{"formula": "NiSi", "sg": "No. 62", "case": "random substitution of nickel by copper, 12.0 defects per 100 lattice sites, i.e. 24% of the Ni sublattice, static lattice, directionally averaged", "xc": "LDA + Kubo-Greenwood on PBEsol geometries", "remark": "a cell changed shape, which a film might not allow", "electrical resistivity in the T → 0 limit [μΩ·cm]": 15.2, "residual electrical resistivity normalized by defect concentration [μΩ cm per % of sites]": 1.3}